We ran PET-MAD (a learned potential) on phosphorus diffusion via Si⁰–Si²⁺–O in thick SiO₂/Si(001) interface model C (entry 30: d(Si–Si) = 2.33 Å, ∠Si–O–Si = 141°) and found that its energy of formation relative to the atom in the silicon crystal is 2.90 eV and its E_final − E_initial for the jump is 0.638 eV.
When carbon migrating along Si⁰-Si²⁺-O (entry 12, with 2.34 Å Si-Si bond and 138° Si-O-Si angle) at the model B interface between (001) silicon and SiO₂ at a strain of +4.0% is calculated with PET-MAD (a learned potential), the energy of formation relative to the atom in the silicon crystal is 1.42 eV and the E_final − E_initial for the jump is 1.41 eV.